WC predicts that tetragonal ordered Si0.75Ge0.25 (P-4m2, no. 115) (remark: doubtful: it includes the strain energy of another functional's geometry) has an alloy formation energy referenced to the Fd-3m phases of silicon and germanium of 10.95 meV per atom.